First-principles data

tetragonal Sc2CoPt in P4/mmm, no. 123; r²SCAN; bulk modulus 126 GPa
orthorhombic Sc2InAl in Pmmm, no. 47; r²SCAN; bulk modulus 77 GPa
BaMo2O2(P2O7)2 in P21/c; r2SCAN+U; bulk modulus 74 GPa
orthorhombic Nb14PtGa in Cmmm, no. 65; r²SCAN; bulk modulus 183 GPa